First-principles data

According to r2SCAN+rVV10, cubic YAgCs2Cl6 [Fm-3m] has a theoretical volume deformation potential of the minimum direct band gap of 2.64 eV and a B of 31.6 GPa.
At the r2SCAN level, cubic langbeinite Rb2Cd2S3O12 shows a nearest-neighbour S–O distance of 1.47 Å, a nearest-neighbour Cd–O distance of 2.25 Å and a nearest-neighbour Rb–O distance of 3.00 Å.
At the r2SCAN level, monoclinic Ag8Cu [C2/m] shows a nearest-neighbour Cu–Ag distance of 2.74 Å and a shortest Ag–Ag distance of 2.81 Å.
According to r2SCAN, tetragonal OsSrBa2O6 [I4/m] has a D(EF) of 0.38 per eV per atom.
According to r2SCAN+U, triclinic CrPdF6 [P-1] has an energy above the convex hull of 42 meV atom⁻¹ and a theoretical density of 4.72 g/cm^3.
According to r2SCAN, BiGaV2O8 [P-3m1] has an effective mass of electrons in the (001) plane of 1.4 m_e.
According to r2SCAN, monoclinic NiY4SeS2 [P2/m] has an absorption cross section per unit volume of a small sphere in water from 400 to 700 nm of 21 μm²/μm³ and an absorption cross section per unit volume of a small sphere in water from 700 to 1350 nm of 13 μm²/μm³.
At the r2SCAN+rVV10 level, rhombohedral ThBaSb2 [R-3m] shows a magnitude of the Th quadrupole coupling constant of 148 MHz, a highest ν_NQR(Th) of 44.3 MHz, an electric field gradient Vzz at Sb of 0.76 ×10²¹ V/m², an EFG asymmetry parameter η at the Sb site of 0.00, a magnitude of the Sb quadrupole coupling constant of 9.95 MHz and a highest ν_NQR(Sb) of 2.98 MHz.
At the r2SCAN+rVV10 shifted to the HSE06 gap level, orthorhombic PaPdRbS3 [Cmcm] shows a theoretical offset of the absorption onset above the band gap of 0.30 eV, a direct optical absorption onset E_onset at 10 μm⁻¹ of 1.98 eV, an α at 589 nm (direct transitions only) of 7.2 per μm and a maximum theoretical PV efficiency for a 0.5-micrometer-thick absorber (direct absorption only) of 20.9 %.
At the r2SCAN level, monoclinic SrCuSe2O6 [C2/c] shows a 11 component of the elastic stiffness tensor in Voigt notation of 59.8 GPa, a 12 component of the elastic stiffness tensor in Voigt notation of 29.7 GPa, a 13 component of the elastic stiffness tensor in Voigt notation of 39.4 GPa, a 22 component of the elastic stiffness tensor in Voigt notation of 106 GPa, a 23 component of the elastic stiffness tensor in Voigt notation of 48.7 GPa and a 33 component of the elastic stiffness tensor in Voigt notation of 98.6 GPa.
At the r2SCAN level, monoclinic Ir4Rh3Cr2 [C2/m] shows a ħω_p of 3.41 eV, a Fermi velocity vF (rms) of 2.55 ×10⁵ m/s, an interconnect figure of merit ρλ of 11.8 ×10⁻¹⁶ Ω m², a plasma frequency along the direction where it is lowest of 2.96 eV, a largest intraband plasma frequency of 3.76 eV and a ρ0λ along the best axis of 9.95 ×10⁻¹⁶ Ω m².
According to r2SCAN shifted to the HSE06 gap, monoclinic La2WO10Te2 [C2/c] has an index of refraction along b at a wavelength of 589 nm of 2.10, a n(589 nm) nearly ⊥ bc of 2.12 and a refractive index (589 nm, 5° from c) of 2.18.
According to r2SCAN, La12Ni6Si [Im-3] has a bulk modulus B of 39 GPa.
At the r2SCAN+rVV10 level, monoclinic RhTlCl6 [C2] shows a theoretical minimum direct band gap with spin-orbit coupling of 1.92 eV.
According to r2SCAN, HfVO4F [C2/m] has a mean Hf Bader volume of 9.6 Å3, a mean V Bader volume of 7.6 Å3, a mean O Bader volume of 14.7 Å3 and a mean F Bader volume of 14.1 Å3.
According to r2SCAN, tetragonal FeMnCaAs2 [I-4m2] (remark: elastically unstable) has a 11 component of the elastic stiffness tensor in Voigt notation of 109 GPa, a 12 component of the elastic stiffness tensor in Voigt notation of 43.1 GPa, a 13 component of the elastic stiffness tensor in Voigt notation of 35.5 GPa, a 33 component of the elastic stiffness tensor in Voigt notation of 84.2 GPa, a 44 component of the elastic stiffness tensor in Voigt notation of 1.0 GPa and a 66 component of the elastic stiffness tensor in Voigt notation of 38.0 GPa.
According to r2SCAN+rVV10, rhombohedral PuYTe2 [R-3m] has a theoretical E_gap with SO coupling of 0.00 eV.
At the r2SCAN level, cubic Sc4O [Pm-3m] shows a shear modulus μ of 50.5 GPa, a Young's modulus (Y) of 126 GPa, a ν of 0.25, a theoretical density of 3.41 g/cm^3, a B of 83.7 GPa and a universal anisotropy index A^U of 1.2.
At the HSE06 level, triclinic Hg2CuAgF8 [P-1] shows a theoretical bandgap of 2.66 eV.
According to r2SCAN+rVV10, triclinic Sc2Te3 [P-1] has an electron density-of-states effective mass of 2.1 m_e, an effective density of states in the conduction band at 300 K of 7.8e+19 per cm³, an energy distance from the lowest conduction band to the next of 0.03 eV, an effective mass of holes of 0.32 m_e, a m*_DOS,h of 0.46 m_e and an effective density of states in the valence band at 300 K of 7.9e+18 per cm³.
At the r2SCAN level, rhombohedral Ce8C3O4N [R-3m] shows a magnetic moment of 0.00 μB/atom.
According to r2SCAN+rVV10, tetragonal GdOI [P4/nmm] has an effective hole mass parallel to the ab plane of 0.57 m_e and a hole effective mass along [001] of 2.2 m_e.
At the r2SCAN level, orthorhombic AgPd3Sr4 [Pmm2] shows a real dielectric function ε1(633 nm) of -2.1 and an imaginary relative permittivity (2nk) at 633 nm of 13.
According to r2SCAN, tetragonal Zn2ZrSc [P4/mmm] has a magnetic moment of 0.11 μB/atom.